Simulation summary

Formula; System; Method; Remark; Result
the reaction Ru(Me-amd)2* + O* → Ru(CH3NC(CH3)NCH2)(Me-amd)* + OH* on Ru(0001); Me-amd: N,N'-dimethylacetamidinate; harmonic transition-state theory on rev-vdW-DF2; this method missed its lab check on barriers; "lg(kf/s⁻¹) at 200 °C, site-normalised, unit coverages -1.5; lg(kf/s⁻¹) at 300 °C, site-normalised, unit coverages 1.0; lg(kf/s⁻¹) at 400 °C, site-normalised, unit coverages 2.8; log10 of the backward rate constant in site⁻¹ s⁻¹ at 300 °C and unit coverages 3.0"
H-transfer step from adsorbed CH2CCH to the Mo(111) surface, CH2CCH* → CHCCH* + H*; -; harmonic transition-state theory on rev-vdW-DF2; this method missed its lab check on barriers; "log10 of the forward rate constant in s⁻¹ at 200 °C 7.3; log10 of the forward rate constant in s⁻¹ at 300 °C 8.3; log10 of the forward rate constant in s⁻¹ at 400 °C 9.0; log10 of the backward rate constant in site⁻¹ s⁻¹ at 300 °C and unit coverages 6.5"